Simulation summary

Calculations on tetragonal HfNi2Si2 (I4/mmm) (at 5 GPa) with r²SCAN (remark: without LO-TO splitting) yield an ω_max(Γ) of 539 cm^-1.
With PET-OMat-S (machine-learned potential), we obtain for orthorhombic BeMn2O3 (Imm2) (on the lattice of BeZn2O3) (remark: without LO-TO splitting) an ω_max(Γ) of 818 cm^-1.
Calculations on tetragonal BeAg2TiSe4 (I-4) (at 2 GPa) with CAM-B3LYP (remark: without LO-TO splitting) yield an ω_max(Γ) of 458 cm^-1.
Calculations on SnGeSi4 (P3m1) with PET-MAD-S 1.6 (machine-learned potential) (remark: without LO-TO splitting) yield an ω_max(Γ) of 497 cm^-1.
Calculations on monoclinic Zn2PbSiN4 (Pm) with PBEsol (remark: without LO-TO splitting) yield an ω_max(Γ) of 864 cm^-1.
With r²SCAN, we obtain for triclinic CdAlGaSe3Te (P1) (remark: without LO-TO splitting) an ω_max(Γ) of 356 cm^-1.
With PET-OMAD-S (machine-learned potential), we obtain for BaPtZnIn (R3m) (-0.75% uniaxial strain along [0001]) (remark: without LO-TO splitting) an ω_max(Γ) of 183 cm^-1.
With HSE06, we obtain for cubic ScCu4In (F-43m) (+2.4% uniaxial strain along [001]) (remark: without LO-TO splitting) an ω_max(Γ) of 287 cm^-1.